{"formula": "InGaP2", "sg": "R3m", "xc": "PET-MAD-S 1.6 (machine-learned potential)", "lowest optical phonon at the zone centre (negative if imaginary) [cm⁻¹]": 48.14}